Compound, Case, Functional, Electron affinity [eV]
BP, "(110) slab, approximately 10 Å thick", LAK, 4.95